Calculated properties

With r2SCAN+rVV10, we obtain for GaS<sub>2</sub> in C2/m an energy of exfoliation of 17.7 meV Å⁻² and an exfoliation energy without dispersion correction of 2.6 meV Å⁻².

Calculations on C11b PdZr<sub>2</sub> with r2SCAN+rVV10 yield a shear elastic modulus of 52 GPa and a modulus of elasticity in tension of 138 GPa.

Calculations on Cd<sub>16</sub>OS<sub>16</sub> in Cm (no spin) with r²SCAN yield a density of 4.70 g/cc and an energy of cohesion of 2.82 eV/atom.

Calculations on Pd<sub>6</sub>CoFe in P4/mmm with r²SCAN yield a magnetization M of 0.9 Bohr magnetons per atom.

With r²SCAN, we obtain for IrAc<sub>6</sub>O<sub>12</sub> in R-3 a density of 8.66 g/cc, an energy above the lowest-energy combination of other phases of 9 meV atom⁻¹ and an energy of cohesion of 6.34 eV/atom.

Calculations on Mg<sub>6</sub>Se<sub>5</sub>S in C2/m with r²SCAN yield a density of 3.98 g/cc, an energy above the lowest-energy combination of other phases of 18 meV atom⁻¹ and an energy of cohesion of 3.65 eV/atom.

Calculations on K<sub>2</sub>GeAs<sub>2</sub> in Ibam with DD-r2SCANH with spin-orbit coupling yield a difference between the lowest direct and fundamental band gaps (E<sub>dir</sub> − E<sub>g</sub>) in DD-r2SCANH of 0.10 eV.

Calculations on MoLiS<sub>2</sub> in P-1 with r2SCAN+rVV10 yield an enthalpy of formation of -1.2 eV/atom.

Calculations on KYGeS4 in P2_1 with r²SCAN yield a bulk modulus B<sub>0</sub> of 26 GPa.

With r²SCAN, we obtain for Pt<sub>3</sub>Zr<sub>5</sub> in P6<sub>3</sub>/mcm a H adsorption energy (r2SCAN) of -1.32 eV.

Calculations on the (10-12) surface plane of GdLa<sub>2</sub>O<sub>3</sub> in P-3m1 with r2SCAN+rVV10 yield an E<sub>vac</sub> − E<sub>F</sub> of 2.6 eV.

With r²SCAN, we obtain for the (20-25) surface of Ca2Rh3Si in R-3m an E<sub>vac</sub> − E<sub>F</sub> of 3.2 eV.

Calculations on the (121) surface of TiNi2Cu in Pmmn (no spin) with r²SCAN yield an E<sub>vac</sub> − E<sub>F</sub> of 4.5 eV.

Calculations on LiAg3Cu4Al8Te16 in I-4 with HSEsol yield an enthalpy of formation of -0.5 eV/atom.

Calculations on SnCdAg<sub>2</sub>Se<sub>2</sub>S<sub>2</sub> in C2 with r²SCAN yield a r2SCAN electronic dielectric constant of 7.97.

Calculations on VSn<sub>7</sub>Hg<sub>8</sub>Ag<sub>16</sub>Se<sub>8</sub>S<sub>24</sub> in Cm with r2SCAN+rVV10 (remark: the magnetic order is undecided) yield a magnetization M of 0.0 Bohr magnetons per atom.